DFT results

formula	case	method	r_Sc–Br (bond cleaved in the reaction) [Å]	Mayer bond order of the Sc–Br bond broken in the reaction	length of the silicon–silicon bond that breaks during the reaction [Å]	Mayer bond order of the Si-Si bond cleaved in the reaction	Sc–Si distance (bond formed in the reaction) [Å]	Sc–Si Mayer BO (bond made in the reaction)
entrance-channel complex of the gas-phase ScBr₃ + Si₂Cl₆ → Sc(SiCl₃)Br₂ + SiBrCl₃ silylation	S = 0	ωB97X-D3(BJ)	2.44	0.98	2.34	0.89	3.75	0.00